DFT results

Y5CuGa4 [#123] was studied in r2SCAN, where its average QTAIM charge of Y equals 1.47 e, its average QTAIM charge of Cu equals -1.50 e and its average QTAIM charge of Ga equals -1.46 e.

Within r2SCAN+U, CoGaTeO6 [#15] is found to have a mh* (10° from c) of 2.4 m₀, a hole mass 10° off the bc-plane normal of 7.7 m₀ and an effective hole mass parallel to b of 8.6 m₀.

Within r2SCAN, Fe2Rh [#164] is found to have an interband part of Im ε(ω) at a photon energy of 3 eV of 22 and an interband part of Im ε(ω) at a photon energy of 5 eV of 7.0.

MgSc2MoO6 [#1] was studied in r2SCAN+U, where its magnetic moment per atom equals 0.00 μ_B/atom.

Within r2SCAN, TaFeCoNi [#47] is found to have a magnetization of 0.45 T and a spin polarization P at the Fermi energy of -90 %.

Y2GaSn2 [#12] was studied in r2SCAN, where its interband part of Im ε(ω) at a photon energy of 3 eV equals 19 and its interband part of Im ε(ω) at a photon energy of 5 eV equals 8.5.

Within r2SCAN+rVV10, K2PdBr6 [#225] is found to have a number of 3p electrons per potassium atom in filled states of 6.0, a K 3p-band center vs. VBM (occupied states) of -12.33 eV, a number of 4d electrons per palladium atom in filled states of 8.5, a Pd 4d-band center vs. VBM (occupied states) of -3.63 eV, a number of 4p electrons per bromine atom in filled states of 5.4 and a Br 4p-band center vs. VBM (occupied states) of -1.68 eV.

Within r2SCAN + SOC, monoclinic PbSeO4 is found to have a spin-orbit-induced spin splitting in the valence band of 0.00 meV, a valence-band spin-splitting coefficient α of 0.00 eV Å, a spin splitting of the conduction band of 0.00 meV and a conduction-band spin-splitting coefficient α of 0.00 eV Å.

Zr2CoCu [#225] was studied in r2SCAN, where its real part of the relative permittivity at 633 nm equals -0.85 and its imaginary dielectric function ε2(633 nm) equals 14.

WP5O15 [#11] was studied in r2SCAN+U+rVV10, where its average QTAIM charge of W equals 3.01 e, its average QTAIM charge of P equals 3.86 e and its average QTAIM charge of O equals -1.49 e.

Within r2SCAN, HfRh2Cu [#225] is found to have a DOS at EF of 0.70 per eV per atom.

YPd4In3 [#123] was studied in r2SCAN, where its absorption cross section per particle volume (C_abs/V) for a small sphere immersed in water, 400 to 700 nm equals 23 μm²/μm³ and its absorption cross section per particle volume (C_abs/V) for a small sphere immersed in water, 700 to 1350 nm equals 7.4 μm²/μm³.